First-principles data

## Al1 Ga1 Ni2 (P4/mmm, tetragonal)
HSE06 results
ΔH$_{f}$: -0.59 eV/atom

## Ag2 K2 Se1 Te1 (P$\bar{6}$m2, hexagonal)
PBEsol results
c$_{44}$: 12.27 GPa
Poisson's ratio (Hill): 0.268
longitudinal sound speed in the polycrystalline material: 3.241 km s⁻¹
polycrystalline shear wave velocity: 1.824 km s⁻¹
Θ$_{D}$ (elastic): 197.1 K

## LiInSSe (I212121), +1.5% uniaxial strain along [100]
PBEsol results
ΔE vs. the undeformed cell: 0.371 meV/atom
uniaxial stress σ (positive in tension): 0.336 GPa

## Hf1 S2 Se2 Zr1 (Cm, monoclinic)
r²SCAN+D3(BJ) results
wavenumber of the lowest-lying optical phonon at the Brillouin zone centre (negative if imaginary): 62.45 1/cm

## Al4 As3 Ga1 P2 (R3m, rhombohedral)
PET-OMat-S (machine-learned potential) results
wavenumber of the lowest-lying optical phonon at the Brillouin zone centre (negative if imaginary): 49.65 1/cm

## MgAl2GeN4 (I-42m)
PET-MAD-S 1.6 (machine-learned potential) results
remark: without LO-TO splitting
highest optical phonon frequency at Γ: 735 1/cm

## Al1 As1 Ga1 In2 Sb3 (P1, triclinic), biaxially strained by -1% in the (001) plane
PBEsol results
ΔE vs. the undeformed cell: 1.406 meV/atom
mean in-plane stress (negative in compression): -0.764 GPa

## Mg4 Se3 Te1 (Cm, monoclinic)
PBEsol results
wavenumber of the lowest-lying optical phonon at the Brillouin zone centre (negative if imaginary): 44.47 1/cm
average electronic part of the relative permittivity: 5.006
zero-frequency electronic refractive index (directional average): 2.237

## C1 S1 Sc1 Y1 (P6$_{3}$mc, hexagonal)
HSE06 results
volume: 17.1 Å³/atom

## Hf1 In1 Ir2 (I4/mmm, tetragonal)
r2SCAN results
bulk resistivity × MFP, basal plane: 73.31 10⁻¹⁶ Ω m²
c-axis resistivity scaling figure of merit (ρ$_{0λ}$): 6.245 10⁻¹⁶ Ω m²

## Ba1 O6 Se1 W1 (P3, trigonal)
PBEsol results
volume: 15.6 Å³/atom

## rock salt zinc monoxide, biaxially strained by +0.75% in the (110) plane
PET-OMAD-S (machine-learned potential) results
ΔE vs. the undeformed cell: 0.973 meV/atom
mean in-plane stress (negative in compression): 2.138 GPa

## La2 Mn2 O3 S2 (I4/mmm, tetragonal)
PBEsol results
Hill-averaged shear modulus G$_{H}$: 46.56 GPa
E$_{Hill}$: 118.0 GPa
largest local spin magnetic moment μ$_{spin}$: 3.749 μB
Poisson's ratio (Hill): 0.267
longitudinal sound speed in the polycrystalline material: 5.048 km s⁻¹
polycrystalline shear wave velocity: 2.846 km s⁻¹

## CdHg2Zn2S5 (R3m)
r2SCAN results
remark: doubtful: two programs disagree under PBEsol
orientation-averaged phonon thermal conductivity at room temperature: 1.474 W/(m·K)
lattice thermal conductivity parallel to c (300 K): 0.631 W/(m·K)
isotropic average of the lattice thermal conductivity tensor at room temperature in the absence of isotopic disorder: 1.496 W/(m·K)

## AlB3N3P (Cm)
PET-OMat-S (machine-learned potential) results
ΔH$_{f}$: -0.66 eV/atom

## matlockite-type BaFCl, applied [001]–[110] shear of +1.2%
vdW-DF-cx results
remark: without LO-TO splitting
highest optical phonon frequency at Γ: 296 1/cm